First-principles data

Q: What does r2SCAN give for a (101̄3)-oriented surface of Ta₂CrB₆ in P6/mmm?
A: The work function φ is 4.58 eV.